Computed values

a-InGaZnO$_4$ at a low density of 5.24 g/cm³, Zn atom (bonded to 4 O at 1.92 to 2.06 Å), defect-free, quenched sample 4 by r2SCAN with semicore states (remark: such values missed their lab check; a learned potential made the glass) → QCC C_Q for Zn-67 27.3 MHz